Simulation summary

crystal & method & remark & standard deviation over sites of the reaction energy for filling the O vacancy from ½F₂ (charge 0 when empty, +1 when filled, Fermi level at the CBM) [eV] & standard deviation over sites of the reaction energy for filling the O vacancy from ½F₂ (charge +2 when empty, +1 when filled, Fermi level at the CBM) [eV] \\
\hline
fluorine substituting for oxygen in amorphous gallium zinc oxide with Ga:Zn = 1:2 & HSE06 (relaxed in HSE06) & a learned potential made the glass; not checked against measurements & 0.38 & 0.43 \\